When Heusler Ni$_2$MnSn(110) in Fm$\bar{3}$m (film 8.4 angstroms in thickness) is calculated with PBE, the electronic DOS in a window of about ±0.2 eV centered on the Fermi energy is 0.617 states/eV per atom, the spin polarization ratio near the Fermi energy is -29.35 % and the largest local magnetic moment (spin contribution) is 3.878 μB. When arsenic substituting for tellurium (site 6 of 6) in MgZn$_5$Te$_6$ in P1 (1 out of 12) is calculated with PBEsol (remark: doubtful), the substitution energy is 1.34 eV. We ran MACE-MPA-0 (machine-learned potential) on Al4Ta3NbO16 in Immm and found that its bulk modulus B is 200 GPa. Experiment gives bulk MgSiN2 (Pna21) a band gap of 5.6 eV (X-ray emission and absorption). When magnesium silicon nitride(11$\bar{2}$0) in P3m1 (film 6.2 angstroms in thickness) is calculated with r2SCAN, the calculated bandgap is 2.26 eV. We ran PBEsol on oxygen substituting for nitrogen in AlBN$_2$ in P$\bar{4}$m2 (1 out of 16) and found that its unit-cell parameter a is 2.820 Å, its lattice parameter c is 4.106 Å, its average bond length at the dopant site (4 nearest neighbors) is 1.902 Å and its ΔV/V (per-atom volumes) is 1.169 %. When B19 TiPt(001) (film 4.8 angstroms in thickness) is calculated with PBEsol, the average distance from each atom to its closest neighbor is 2.633 Å, the height difference between the highest and lowest nuclei in the film is 2.578 Å and the separation of the closest pair of atoms is 2.633 Å. We ran PBE on SnSi3SSe7 in P1 and found that its m$_e$* is 1.39 m0. We ran PBEsol on Mg$_3$SSe$_2$(10$\bar{1}$0) in P$\bar{3}$m1 (film 6.6 angstroms in thickness) and found that its electron affinity χ is 3.45 eV.